Computed values

Task: estimate the scalar-relativistic MP2 result for an isolated Lu⁰–Lu⁰ atom pair (lowest electronic state found, spin-unrestricted) (remark: unlike r2SCAN's).
Answer: net number of unpaired spins (1.2 Å apart) 0.00 and net number of unpaired spins (1.8 Å apart) 0.00